## alpha-Bi₂Se₃, interstitial Mn atom
r2SCAN+rVV10 results
Mn–Se nearest-neighbour bond length for charge +2: 2.69 Å

## monoclinic HfO2 (P21/c), C on O's site next to interstitial Cu, charge -1, on the O site with 4 Hf at 2.14 to 2.25 Å, atom: C with 1 Cu at 1.92 Å and 4 Hf at 2.13 to 2.22 Å, part of the defect
r2SCAN results
ground-state Bader charge of C: -1.76 e

## amorphous InGaZnO4 with 6.9 OH per nm², band of the Si-H stretch of SiH3 bonded to O (the 2nd highest in wavenumber of 3 such; one mode per cell) at the reacting site before the step O-SiH3* + H2O → O-SiH2(OH)* + H2 (earlier: SiH3(NiPr2) binds at O-H and loses NiPr2 as HNiPr2), 1.2 nm² cell
rev-vdW-DF2 results
remark: not checked against measurements; one small patch, and a learned potential made the glass
absolute IR intensity A per cell (E-field perpendicular to the surface): 27 km/mol

## amorphous In-Zn oxide (In:Zn = 1:2), O atom (of a hydroxyl; neighbours Zn at 1.88 Å (which has 4 O), In at 2.13 Å (5 O); H at 1.016 Å; 1.02 Å from the defect) at interstitial H (charge +1; as a hydroxyl; nearest metals Zn at 2.3 Å, In at 2.7 Å, Zn at 2.8 Å, In at 2.9 Å and Zn at 3.0 Å), 1 eV broadening, energy scale calibrated to ZnO's measured peak
r2SCAN with a full core hole results
remark: not checked against measurements; a learned potential made the glass; includes a lasting rearrangement of the glass
σ_peak (O K-edge absorption, 1st of 3 peaks): 0.77 Mb
absolute height of the 2nd of 3 peaks in the oxygen K-edge absorption spectrum: 1.17 Mb
O K-edge XAS peak height (absolute cross section, 3rd of 3 peaks): 0.55 Mb

## Al(CH₃)₃ adsorbed on the Cl-precovered (7.8 nm⁻²), Al/Ir-terminated IrAl(110) surface, 1.02 nm² cell
RPBE//rev-vdW-DF2 results
remark: the same calculation in rev-vdW-DF2 missed its lab check on clean surfaces; the layer rearranges into a higher form than its reference, and a lower one may exist; it may split as it lands
adsorption energy E_ads (negative = bound): 0.37 eV

## C (No. 194), graphitic structure, in tension along [2-1-10], other stresses relaxed
r2SCAN+rVV10 results
gap between the layers (at 22.5% tensile strain): 3.304 Å
gap between the layers (at 25% tensile strain): 3.281 Å
gap between the layers (at 27.5% tensile strain): 3.253 Å
gap between the layers (at 30% tensile strain): 3.228 Å
gap between the layers (at 32.5% tensile strain): 3.204 Å
gap between the layers (at 35% tensile strain): 3.193 Å

## ZrO₂(1̄11) (monoclinic, clean surface), S atom (in F3S; bonded to 3 F, and to O of the surface) of reacted SF4 (split into F3S (on O and Zr) and F (on Zr)), coverage 0.75 per nm²
r2SCAN+rVV10 results
remark: other products may be lower
shortest S–F bond: 1.56 Å
longest S-F bond distance: 1.86 Å
d(S–O_surf): 1.52 Å
height above the topmost non-hydrogen atom of the adsorbate-free surface: 1.3 Å

## the reaction SiH2I2* → SiHI2* + H* on Ni/Si-terminated NiSi(111) precovered with 1.9 Me-amd per nm², 1.54 nm² cell, Me-amd: N,N'-dimethylacetamidinate
RPBE//rev-vdW-DF2 results
remark: the layer rearranges into a higher form than its reference, and a lower one may exist; the search may have missed a lower arrangement of the layer; getting through the layer probably has a higher barrier; only an estimate, as no saddle converged
activation energy of the reverse reaction from the separately adsorbed products: 1.94 eV
ETS relative to the gas-phase reactant: 0.96 eV

## α-cristobalite SiO2(101) with 4.9 single silanols per nm², band of the umbrella of CH3 bonded to Si (3 modes per cell) at the reacting site before the step O-SiMe3* + MoO2Cl2 → O-MoO2Cl* + SiMe3Cl (earlier: SiMe3(NMe2) binds at O-H and loses NMe2 as HNMe2), 1.6 nm² cell
PBEsol results
remark: not checked against measurements
absolute IR intensity A per cell (E-field perpendicular to the surface): 20 km/mol

## Y adatom on a free-standing 1T-HfSe₂ monolayer with a nearest-neighbour Se divacancy across the layer, one vacancy in the top and one in the bottom face
HSE06+rVV10 on r2SCAN+rVV10 geometries results
remark: the same calculation in r2SCAN+rVV10 missed its lab check; the empty opening is metastable
Eb at the lowest-energy site, relative to the free atom (positive = bound): 4.56 eV
ΔE at the most stable site, relative to an adatom on the defect-free sheet: -0.42 eV

## the gas-phase oxidative addition Pt(CH2CHCH2)2 + SiH4 → PtH(CH2CHCH2)2(SiH3)
r2SCAN-D4//ωB97X-D3(BJ) results
remark: the same calculation in ωB97M-V missed its lab check on transition metals' reaction enthalpies
ΔrH(298 K): -24.2 kJ mol⁻¹

## NbF5 adsorbed on Si-terminated NbSi2(10-12) precovered with 9.8 H per nm², 1.53 nm² cell
RPBE//rev-vdW-DF2 results
remark: the same calculation in rev-vdW-DF2 missed its lab check on clean surfaces; it may split as it lands; a ligand has nearly left the adsorbed molecule; it binds differently on the clean surface
change in adsorbate binding energy from the clean surface (positive = weakened, negative = strengthened): -0.64 eV